LDA gives MgNi2Cl6 in C2/m a net magnetization of 0.44 μ_B/atom.
r²SCAN predicts that BiNiV in P63/mmc, no. 194 (remark: not the ground state) has a net magnetization of 0.98 μ_B/atom.
vdW-DF-cx gives Co5TaZn4 in P4/mmm, no. 123 a net magnetization of 0.25 μ_B/atom.
HSE06 gives Au5Mo in P2/m, no. 10 (+1.6% biaxial strain in the (001) plane, other dimensions held) a net magnetization of 0.00 μ_B/atom.
LDA+SOC predicts that FeIr3 in I4/mmm, no. 139 has a net magnetization of 0.55 μ_B/atom.
SOGGA11 predicts that Co11NiRu2Zn2 in I4/mmm, no. 139 has a net magnetization of 0.64 μ_B/atom.
PBEsol gives Fe4Ga5Si3 in C2, no. 5 a net magnetization of 0.09 μ_B/atom.
vdW-DF-cx predicts that Co4Rh in I4/m, no. 87 has a net magnetization of 1.51 μ_B/atom.